Computed values

Calculations on the recoil ejection of Br from the surface of initially clean a-InGaZnO4 carrying 1.7 HBr per square nanometre (kick along the outward normal to the Br atom, which has 1 Br-Ga bond to the surface and lies 0.52 Å below the highest atom, 1.16 nm² cell at 0 K, one trajectory after a recoil of 4.917 eV) with r2SCAN molecular dynamics (remark: a learned potential made the glass) yield an attractive force drawing Br back to the surface after 16.3 fs of 2.09 eV/Å, an attractive force drawing Br back to the surface after 32.8 fs of 1.99 eV/Å, an attractive force drawing Br back to the surface after 52.3 fs of 1.65 eV/Å, an attractive force drawing Br back to the surface after 76.3 fs of 1.28 eV/Å, an attractive force drawing Br back to the surface after 104.8 fs of 0.71 eV/Å and an attractive force drawing Br back to the surface after 139.3 fs of 0.37 eV/Å.
With optB88-vdW//rev-vdW-DF2, we obtain for CHCHC/Rh(100) (remark: the same calculation in rev-vdW-DF2 missed its lab check) a reaction energy of formation from gaseous CH4 and gaseous H2 of 3.07 eV.